Simulation summary

formula; space group; case; functional; remark; result; expt.
MgTi2Pd9; P4/mmm; neutral Pd vacancy (site 1 of 4), 48-atom cell, from the pure elements; GGA-PBEsol; -; defect formation energy 1.71 eV; -
NaLiTe; P6̄2m, hexagonal; -; DD-RSH-CAM; -; "calculated widest gap near the Fermi level 3.556 eV; calculated gap between filled and empty levels 3.556 eV"; -
Sr₂InReO₆(010); P2₁/c, monoclinic; 8.6 Å film; HSE06; -; ionization energy 4.89 eV; -
MgLa₂MnO₆(112̄0); R3̄, rhombohedral; 8.2 Å film; HISS; -; electron affinity 3.81 eV; -
Cd₂SSe; P4̄m2, tetragonal; P_Se defect, 1 in 8; GGA-PBEsol; doubtful; "net spin moment of the cell 0.333 μB; largest spin moment on one atom 0.105 μB"; -
orthorhombic copper metagermanate; -; Li_Ge defect, 1 in 6; N12; not the ground state; "net spin moment of the cell 5.015 μB; largest spin moment on one atom 0.540 μB"; -
SmSeO₃Cl; Pnma, orthorhombic; Y_Sm defect, 1 in 4; r²SCAN; -; "calculated widest gap near the Fermi level 2.180 eV; calculated gap between filled and empty levels 1.194 eV"; -
Mn₃Al₈CdSi; Cm, monoclinic; far pair; GGA-PBEsol; doubtful: the cells may be in different spin or electronic states, so their differences needn't come from the stated change; interaction energy of the pair (negative for attraction) 0.276 eV; -
FePd₅; -; (010) surface slab, about 11 Å thick, with Pt for the outermost Pd; HSE03; -; calculated band gap 0.00 eV; -
potassium metatantalate (KTaO₃); R3̄, rhombohedral; V_K⁰ defect, 40-atom cell; HSE06; -; "calculated widest gap near the Fermi level 5.687 eV; calculated gap between filled and empty levels 0.158 eV; net spin moment of the cell 1 μB; largest spin moment on one atom 0.146 μB"; undoped KTaO3 (Pm-3m): band gap 3.4 eV
HfP2S6; Fdd2; As substituting for P, 1 in 8; r²SCAN; -; "lattice constant a 8.081 Å; lattice constant b 11.56 Å; lattice constant c 21.79 Å; mean distance from the doped site to its 4 nearest neighbours 2.213 Å; change in volume per atom 1.978 %"; -
Ag₄Hg₂Ge₂Te₃SSe₄; P1, triclinic; -; PET-OMat-S+D3(BJ) (machine-learned potential); -; volume 27.5 Å³/atom; -
GaAl₅As₄Sb₂; P3m1, trigonal; -; HSE06; -; "calculated widest gap near the Fermi level 0.607 eV; calculated gap between filled and empty levels 0.607 eV"; -
Ti3AlIr4Co16; P-43m; -; GGA-PBEsol; doubtful; "reflectance at 589 nm 60.48 %; refractive index at 589 nm 3.532; extinction coefficient at 589 nm 3.900; refractive index at 193 nm 1.079; extinction coefficient at 193 nm 2.122"; -
W2RuCuAl4; Pmm2; -; HSE06; -; density of states within about 0.4 eV of the Fermi level 0.358 states/eV per atom; -
Cs₃K₃TeS₂Se₃; R3, rhombohedral; -; HSE06; -; volume 41.0 Å³/atom; -
BiAlO₃(001); Pcca, orthorhombic; 19.6 Å film; r²SCAN+D4; -; ionization energy 5.88 eV; -
K₂CdGeSe₄(001); I4̄2m, tetragonal; 13.6 Å film; HSE06; -; electron affinity 5.19 eV; -
vanadium(IV) selenide (VSe₂); Cmce, orthorhombic; -; HSE06+D3(BJ); -; net moment 0.33 μB/atom; -
NiSn₂; Fm3̄m, cubic; Niᵢ⁰ defect, 24-atom cell; HSE06; -; density of states within about 0.4 eV of the Fermi level 0.312 states/eV per atom; -
Cd2SnSiO6; R3; neutral O vacancy (next to 1 Si), 40-atom cell, from the pure elements; SevenNet-0 (machine-learned potential); -; defect formation energy 3.72 eV; -
Zr₃SnN; Cmcm, orthorhombic; Ge_Sn defect, 1 in 6; HSE06; -; substitution energy -0.53 eV; -
Pb₆S₂SeTe₃; C2/m, monoclinic; -; r²SCAN+rVV10; -; energy of formation -0.59 eV/atom; -
Sc₃Rh(010); Pnma, orthorhombic; 4.2 Å film; r²SCAN; -; density of states within about 0.2 eV of the Fermi level 0.797 states/eV per atom; -